First-principles data

Compound  Symmetry  System  Functional  Remark  Result
h-BN  P63/mmc  N on B's site next to interstitial H, at the measured lattice, charge 0, spin 1/2, about Cs symmetry, nucleus: N with 1 N at 1.40 Å and 2 B at 1.44 to 1.48 Å, 1.4 Å from the atom with the most spin, mean of 2 alike  r2SCAN on HSE06 geometries  in a test radical the isotropic part was over 25% off the all-electron value  isotropic ¹⁴N hyperfine coupling a 1.72 MHz; axial ¹⁴N hyperfine coupling b (A∥ = a + 2b) 3.56 MHz
Si4O5N2 on (001)-oriented Si  -  Si dangling bond (backed by three Si, a model of the Pb1 centre) with added CH3 near the interface, 1.1 Å from interface 2 on the Si side  HISS  one site in one model; shallow levels aren't counted; a lower structure may be missing; its depth differs with its charge  stable charge across the gap of Si 0.00 e
the gas-phase ligand exchange WHCl4 + AlH3 → WH2Cl3 + AlH2Cl  -  -  PBE0-D3(BJ)//ωB97X-D3(BJ)  not checked against measurements; a structure keeps a stray imaginary mode; strong spin-orbit coupling is left out  reaction enthalpy at 298 K -84.6 kJ/mol
hafnon (HfSiO4)  -  Mn-for-Hf substitution, charge 0, spin 3/2, about C2v symmetry, nucleus: O with 1 Si at 1.65 Å, 1 Mn at 1.92 Å and 1 Hf at 2.37 Å, 1.92 Å from the atom with the most spin, mean of 2 alike  DFT-HSE06  -  isotropic ¹⁷O hyperfine coupling a 2.79 MHz; axial ¹⁷O hyperfine coupling b (A∥ = a + 2b) 3.19 MHz; quadrupole coupling eQVzz/h of ¹⁷O -5.44 MHz; field-gradient asymmetry η 0.83; net spin on the atom (in its Voronoi cell) -0.004 electrons; net s spin on the atom (in its PAW sphere) -0.002 electrons